Simulation summary

free pair of neutral silicon and gallium atoms, lowest-lying state found, central collision (b = 0), energy in the centre-of-mass frame; scalar-relativistic CCSD(T) (remark: not checked against measurements); turning-point distance for a collision energy of 1 eV 1.767 Å; turning-point distance for a collision energy of 3 eV 1.653 Å; turning-point distance for a collision energy of 10 eV 1.442 Å; turning-point distance for a collision energy of 30 eV 1.187 Å; turning-point distance for a collision energy of 100 eV 0.903 Å; turning-point distance for a collision energy of 1000 eV 0.4728 Å
an isolated pair of neutral S and Sc atoms, lowest electronic state found, head-on collision, by centre-of-mass energy; scalar-relativistic ωB97M-V (remark: not checked against measurements); turning-point distance for a collision energy of 1000 eV 0.4532 Å; turning-point distance for a collision energy of 3000 eV 0.295 Å
free pair of neutral carbon and phosphorus atoms, lowest-lying state found, central collision (b = 0), energy in the centre-of-mass frame; scalar-relativistic Hartree-Fock (remark: not checked against measurements); turning-point distance for a collision energy of 1 eV 1.268 Å; turning-point distance for a collision energy of 3 eV 1.217 Å; turning-point distance for a collision energy of 10 eV 1.106 Å; turning-point distance for a collision energy of 30 eV 0.947 Å; turning-point distance for a collision energy of 100 eV 0.698 Å; turning-point distance for a collision energy of 300 eV 0.4758 Å
an isolated pair of neutral Sc and Cs atoms, lowest electronic state found, head-on collision, by centre-of-mass energy; scalar-relativistic LDA (remark: not checked against measurements); turning-point distance for a collision energy of 1000 eV 0.611 Å; turning-point distance for a collision energy of 3000 eV 0.4256 Å
free pair of neutral manganese and selenium atoms, lowest-lying state found, central collision (b = 0), energy in the centre-of-mass frame; scalar-relativistic LDA (remark: not checked against measurements); turning-point distance for a collision energy of 1 eV 1.632 Å; turning-point distance for a collision energy of 3 eV 1.574 Å; turning-point distance for a collision energy of 10 eV 1.442 Å; turning-point distance for a collision energy of 30 eV 1.251 Å; turning-point distance for a collision energy of 100 eV 1.005 Å; turning-point distance for a collision energy of 300 eV 0.784 Å
free pair of neutral zirconium and gold atoms, lowest-lying state found, central collision (b = 0), energy in the centre-of-mass frame; scalar-relativistic r2SCAN (remark: not checked against measurements); turning-point distance for a collision energy of 300 eV 0.964 Å; turning-point distance for a collision energy of 1000 eV 0.726 Å; turning-point distance for a collision energy of 3000 eV 0.530 Å
free pair of neutral silicon and tungsten atoms, lowest-lying state found, central collision (b = 0), energy in the centre-of-mass frame; scalar-relativistic ωB97M-V (remark: not checked against measurements); turning-point distance for a collision energy of 300 eV 0.795 Å; turning-point distance for a collision energy of 1000 eV 0.562 Å; turning-point distance for a collision energy of 3000 eV 0.3934 Å
an isolated pair of neutral Cl and Br atoms, lowest electronic state found, head-on collision, by centre-of-mass energy; scalar-relativistic CCSD(T) (remark: not checked against measurements); turning-point distance for a collision energy of 1 eV 1.717 Å; turning-point distance for a collision energy of 3 eV 1.642 Å; turning-point distance for a collision energy of 10 eV 1.488 Å; turning-point distance for a collision energy of 30 eV 1.289 Å; turning-point distance for a collision energy of 100 eV 1.028 Å; turning-point distance for a collision energy of 300 eV 0.763 Å
free pair of neutral helium and germanium atoms, lowest-lying state found, central collision (b = 0), energy in the centre-of-mass frame; scalar-relativistic MP2 (remark: not checked against measurements); turning-point distance for a collision energy of 1 eV 1.643 Å; turning-point distance for a collision energy of 3 eV 1.340 Å; turning-point distance for a collision energy of 10 eV 1.052 Å; turning-point distance for a collision energy of 30 eV 0.819 Å; turning-point distance for a collision energy of 100 eV 0.579 Å; turning-point distance for a collision energy of 300 eV 0.381 Å
single gas-phase pair of neutral Tc atoms, lowest-lying state found, central collision (b = 0), energy in the centre-of-mass frame; scalar-relativistic MP2 (remark: not checked against measurements); turning-point distance for a collision energy of 100 eV 1.106 Å; turning-point distance for a collision energy of 300 eV 0.902 Å; turning-point distance for a collision energy of 1000 eV 0.679 Å; turning-point distance for a collision energy of 3000 eV 0.4813 Å
free pair of neutral oxygen and ruthenium atoms, lowest-lying state found, central collision (b = 0), energy in the centre-of-mass frame; scalar-relativistic CCSD(T) (remark: not checked against measurements); turning-point distance for a collision energy of 1 eV 1.297 Å; turning-point distance for a collision energy of 3 eV 1.254 Å; turning-point distance for a collision energy of 10 eV 1.156 Å; turning-point distance for a collision energy of 30 eV 1.012 Å; turning-point distance for a collision energy of 100 eV 0.819 Å; turning-point distance for a collision energy of 300 eV 0.641 Å
free pair of neutral titanium and yttrium atoms, lowest-lying state found, central collision (b = 0), energy in the centre-of-mass frame; scalar-relativistic PBE0 (remark: not checked against measurements); turning-point distance for a collision energy of 1 eV 1.852 Å; turning-point distance for a collision energy of 3 eV 1.728 Å; turning-point distance for a collision energy of 10 eV 1.534 Å; turning-point distance for a collision energy of 30 eV 1.313 Å; turning-point distance for a collision energy of 100 eV 1.046 Å; turning-point distance for a collision energy of 300 eV 0.810 Å